crystal & system & functional & remark & core-level Co 2p3/2 binding-energy shift (relative to the substrate's own line) [eV] \\
\hline
(111)-oriented CoSi$_{2}$ with a bare surface ending in the atomic planes Si, Co, Si & surface Co atom (bonded to 7 Si, and to Ta of the adsorbate; 0.4 Å below the adsorbate-free surface's top heavy atom) beside intact adsorbed TaF5, coverage 0.91 per nm² & PBEsol ΔSCF on r2SCAN+rVV10 geometries & its lab check passed, but had no case like this; partly dissociated, with a bond stretched by over 18% & 0.34 \\
clean Co(0001) surface & Co atom (in C11H10Co2O5; bonded to 5 C, and to 2 Co of the surface) of the adsorbed product of the step CCTBA → CO* + C11H10Co2O5* (CCTBA dissociates at its Co-C bond), coverage 1.19 per nm² & PBEsol ΔSCF on r2SCAN+rVV10 geometries & its lab check passed, but had no case like this; the product may have lower forms; less sure for a transition metal in a compound & 0.78 \\